rhombohedral calcium nitride bromide [R-3m, #166], neutral native Br interstitial (Br_i), biaxial ε∥ = +2.25%, (0001) plane in the ordered lattice's basis, cell size 28 atoms | PBE+D4 | net spin moment of the cell 1 μB | largest spin moment on one atom 0.470 μB
beta-silicon nitride [P63/m, #176], neutral vacancy on the Si sublattice (V_Si), supercell of 28 atoms | PBE | net spin moment of the cell 3.936 μB
Cs2LiCl3 [P21/m], Te substituting for Cl (7-fold site), 1 in 12 | TASK | net spin moment of the cell 1 μB | largest spin moment on one atom 0.390 μB
InAlAsSb [R3m], neutral Al-on-Sb antisite, 28-atom cell | r2SCAN (remark: doubtful: the moment doesn't fit the electron count, so bands are partly filled on this k-mesh) | net spin moment of the cell 1.32 μB | largest spin moment on one atom 0.098 μB
trigonal GaIn2P2As [P3m1, #156], neutral vacancy on the P sublattice (V_P) (next to 1 Ga and 3 In), supercell of 24 atoms | HSE06 (remark: doubtful) | net spin moment of the cell 0.500 μB | largest spin moment on one atom 0.058 μB
α-LiSiNO, neutral vacancy on the N sublattice (V_N), supercell of 32 atoms | PW91 | net spin moment of the cell 0.999 μB | largest spin moment on one atom 0.160 μB
orthorhombic lanthanum tantalate [Cmc21, #36], Ru-for-Ta substitution (Ru_Ta), 1 out of 4 | r2SCAN | net spin moment of the cell 3 μB | largest spin moment on one atom 1.509 μB
rhombohedral zinc metasilicate [R32, #155], Ga-for-Si substitution (Ga_Si), 1 out of 8 | PBE (remark: doubtful) | net spin moment of the cell 0.218 μB | largest spin moment on one atom 0.019 μB
tetragonal GaAl6Sb7 [I-4m2, #119], neutral native Al interstitial (Al_i), supercell of 28 atoms | PW91 (remark: doubtful) | net spin moment of the cell 0.374 μB | largest spin moment on one atom 0.111 μB
tetragonal HfZrSi2O8 [I-4m2, #119], Bi-for-Si substitution (Bi_Si) (site 2 of 2), 1 out of 6 | PBEsol | net spin moment of the cell 0.999 μB | largest spin moment on one atom 0.252 μB
stishovite (SiO2) [P42/mnm], Nb substituting for Si, 1 in 8 | PBEsol | net spin moment of the cell 1 μB | largest spin moment on one atom 0.730 μB
monoclinic GeSi2N4 [Cc, #9], vanadium-for-Si substitution (site 1 of 2), 1 out of 8 | PBE | net spin moment of the cell 1 μB
cubic BAs [F-43m], neutral As interstitial, 32-atom cell | PBE (remark: doubtful: the moment doesn't fit the electron count, so bands are partly filled on this k-mesh) | net spin moment of the cell 0.778 μB | largest spin moment on one atom 0.057 μB
M'-yttrium tantalate, N-for-O substitution (N_O) (4-fold site), x_N = 6.25% | PBE | net spin moment of the cell 0.999 μB | largest spin moment on one atom 0.421 μB
monoclinic Bi2TiMoO8 [C2, #5], neutral vacancy on the O sublattice (V_O) (site 2 of 4), supercell of 24 atoms | mBJ | net spin moment of the cell 2 μB | largest spin moment on one atom 0.805 μB
cubic Ba2TiSnO6 [Fm-3m, #225], Sb-for-Sn substitution (Sb_Sn), 1 out of 4 | r²SCAN+rVV10 (remark: doubtful) | net spin moment of the cell 0.407 μB | largest spin moment on one atom 0.108 μB
rhombohedral SiC4 [R3m, #160], N-for-C substitution (N_C) (site 8 of 8), 1 out of 32 | LDA (remark: doubtful) | net spin moment of the cell 0.087 μB | largest spin moment on one atom 0.015 μB
cubic strontium titanate [Pm-3m, #221], vanadium-for-Ti substitution, x_V = 12.5% | PBEsol (remark: doubtful) | net spin moment of the cell 0.333 μB | largest spin moment on one atom 0.266 μB
monoclinic InGaAl2O6 [Cm, #8], Hg-for-In substitution (Hg_In), 1 out of 4 | r2SCAN | net spin moment of the cell 1 μB | largest spin moment on one atom 0.269 μB
rhombohedral barium titanate [R3m, #160], N-for-O substitution (N_O), 1 out of 21 | r2SCAN | net spin moment of the cell 1 μB | largest spin moment on one atom 0.618 μB
lead chloride, Te-for-Cl substitution (Te_Cl) in a sheet, x_Te = 12.5% | PBEsol | net spin moment of the cell 1 μB | largest spin moment on one atom 0.266 μB
Sr2CaO3 [P-3m1], H substituting for O (next to 3 Ca and 3 Sr), under -2.4% of biaxial strain in the (0001) plane ({111} on the underlying cubic axes), 1 in 12 | PBE (remark: doubtful) | net spin moment of the cell 0.374 μB | largest spin moment on one atom 0.019 μB
Cu2GaInO4 [P-3m1], neutral In vacancy, 32-atom cell | PBEsol | net spin moment of the cell 2.999 μB | largest spin moment on one atom 0.223 μB
trigonal Mo2SeTe3 [P3m1, #156], neutral vacancy on the Mo sublattice (V_Mo) (site 1 of 4), supercell of 36 atoms | optB88-vdW (remark: doubtful) | net spin moment of the cell 0.410 μB | largest spin moment on one atom 0.034 μB